First-principles data

InGaZnO4 with an amorphous structure, O atom (bonded to 1 In and 2 Zn; 2.14 Å from the defect) at interstitial H (charge +1; as a hydroxyl; nearest metals Zn at 2.5 Å, Ga at 2.5 Å, In at 2.6 Å, Zn at 2.6 Å and In at 2.9 Å)
functional: HSE06 on r2SCAN geometries
remark: such values missed their lab check; a learned potential made the glass; includes a lasting rearrangement of the glass
quadrupole coupling C_Q of ¹⁷O: 4.92 MHz